Simulation summary

DFT-HSE06 predicts that Mn at an interstitial site (Mn_{i}) in zinc-blende ZnTe (with the pure elements as reservoirs) (remark: a lower state may be missing; a hybrid suits this metal reservoir poorly; not checked against measurements) has a formation energy with Fermi level at valence band top (charge +2) of -1.01 eV.